First-principles data

compound & symmetry & case & functional & result \\
\hline
rhombohedral InAl₄AsSb₄ & R3m & - & PBE & volume 30.0 Å3/atom \\
hexagonal Sc₂ZnSnO₆ & P6̄m2 & at 4 GPa & HSE06 & calculated band gap 1.63 eV \\